HfO2 in Pca21, La on Hf's site next to La on Hf's site, charge -1, spin 1/2, about C1 symmetry by r²SCAN on HSE06 geometries (remark: this charge is never the stable one; the defect's images may have set the spin's place; the electron may be partly the host's own) → net spin on all the Hf atoms -0.04 electrons, net spin on all the La atoms 0.01 electrons, net spin on all the O atoms 1.03 electrons
zircon-type hafnium silicate, vanadium replacing Hf, net charge -1, S = 1 spin state, roughly Cs-symmetric by DD-PBE0 on HSE06 geometries → net spin on all the Hf atoms 0.01 electrons, net spin on all the O atoms 0.09 electrons, net spin on all the Si atoms 0.01 electrons, net spin on all the V atoms 1.90 electrons